DFT results

| Compound | Space group | Case | Functional | Remark | Result |
|---|---|---|---|---|---|
| ordered Sc0.25In0.25Al0.5N | P2/m, #10 | at p = 4 GPa | DFT-PBEsol | - | V/N 9.9 Å³/atom |
| ScTiCo4 | F-43m, #216 | - | DFT-r2SCAN | - | theoretical density 7.332 g/cc; mean distance to the closest neighbouring atom 2.495 Å; lattice parameter a 6.677 Å; average Co-site bond length (6 nearest neighbors) 2.361 Å |
| HfAu2Al | P63/mmc, #194 | - | DFT-PBEsol | without LO-TO splitting | highest phonon wavenumber at q = 0 (without LO–TO splitting) 293 cm^-1 |
| LuScS2F2 | Imma, #74 | - | DFT-PBEsol | - | heat of formation -2.87 eV/atom |